Simulation summary

| Formula | Symmetry | System | Functional | Lowest ω_opt(Γ) (< 0 if imaginary) [cm⁻¹] |
|---|---|---|---|---|
| Hf3CO2 | Immm | +1% biaxial strain in the (001) plane | r2SCAN meta-GGA | 67.20 |